Calculated properties

S$_{4}$Se$_{2}$Sn$_{3}$, sheet
functional: PBE
lattice constant a: 6.506 angstrom
b-axis length: 11.27 angstrom
thickness excluding van der Waals radii: 3.254 angstrom

cubic BaMg$_{2}$Tl (space group Fm$\bar{3}$m)
functional: PBEsol
lattice constant a: 7.630 angstrom
crystal density: 5.837 g/cm3
mean nearest-neighbour distance: 3.304 angstrom
shortest interatomic contact: 3.304 angstrom